r²SCAN predicts that BaGa2Se4 in Cccm has a ρ$_{calc}$ of 4.78 g/cc, a decomposition energy (negative if stable) of -37 meV atom⁻¹ and a cohesive energy E$_{c}$ of 3.83 eV/atom. In the lab, BaGa2Se4 (Cccm) shows a density of 4.78 g/cm³ (SrAl2Se4 type, directly measured density).
r²SCAN predicts that Ta2S in Pbcm has a ρ$_{calc}$ of 12.41 g/cc, a decomposition energy (negative if stable) of 27 meV atom⁻¹, a cohesive energy E$_{c}$ of 7.00 eV/atom and an electronic density of states at the Fermi level N(E$_{F}$) of 0.33 per eV per atom.
r²SCAN predicts that monoclinic Gd$_{2}$IrO$_{6}$ in No. 13 has a ρ$_{calc}$ of 8.58 g/cc, a decomposition energy (negative if stable) of 41 meV atom⁻¹ and a cohesive energy E$_{c}$ of 5.99 eV/atom.
r²SCAN+U gives rhombohedral SrMg$_{6}$Al$_{6}$Ti$_{2}$O$_{20}$ in No. 148 a ρ$_{calc}$ of 3.92 g/cc and a decomposition energy (negative if stable) of 94 meV atom⁻¹.